Computed values

RuCoCuAl (F4̄3m)
functional: r2SCAN
net spin moment: 0.5 Bohr magnetons per atom

RuCo4Rh4 (Cm)
functional: PBEsol
near-Fermi-level density of states (DOS, window half-width ≈ 0.4 eV): 1.478 states/eV per atom
spin polarisation near the Fermi level: -5.91 %
largest on-site spin moment: 1.338 μ_B
energy of mixing ΔE_mix (reference states: RuRh₈ and RuCo₈, both in space group I4/mmm): 41.94 meV per atom

(311) CaTl₃ surface (Pm3̄m), 5.7 Å thick film
functional: HSE06
remark: doubtful
near-Fermi-level density of states (DOS, window half-width ≈ 0.2 eV): 0.380 states/eV per atom

NbRu₃Ni₂Al₄ (Amm2), neutral vacant Nb site (Va_Nb), 40 atoms per supercell, pure elements as reference
functional: PBEsol
ΔE_f: 1.7 eV

(010) CsPdBr₃ surface (C2/m), 21.4 Å thick film
functional: rev-vdW-DF2
conduction band minimum below the vacuum level: 4.9 eV

Mg₈Bi (I4/mmm), neutral vacant Mg site (Va_Mg) (next to 2 Bi and 10 Mg), supercell size: 72 atoms
functional: PBEsol
remark: doubtful
near-Fermi-level density of states (DOS, window half-width ≈ 0.4 eV): 0.405 states/eV per atom

TiGeSe₆ (P1̄), Zr incorporated on the Ti sublattice (Zr_Ti), 1 out of 4
functional: r2SCAN+D3(BJ)
substitutional energy: -0.7 eV

(110) BTO surface (C2/c), 15.1 Å thick film
functional: r2SCAN
ionisation energy: 5.7 eV